{"compound": "ordered W₀.₂₅Mo₀.₇₅N", "space_group": "No. 164", "method": "DFT-HSE06", "calculated bandgap [eV]": 0.00}